Calculated properties

Q: What does HSE06 give for an O vacancy near the interface of amorphous Y2O3 on amorphous SiO2 (4.3 Å into the amorphous Y2O3 from interface 1, at a site bonded to 3 Y) (remark: one site in one model; the glass itself may hold the carrier; this method missed its lab check; includes rebonding)?
A: The vertical transition level relative to the a-Y₂O₃ valence band maximum, q = +1 → 0 is 5.17 eV, the structural relaxation energy after vertical charging, q = +1 to q = 0 is 0.90 eV, the vertical transition level relative to the a-Y₂O₃ valence band maximum, q = 0 → +1 is 3.22 eV, the structural relaxation energy after vertical charging, q = 0 to q = +1 is 1.05 eV and the offset ΔQ of the potential energy minima in the configuration coordinate diagram, +1/0 is 5.9 amu^½ Å.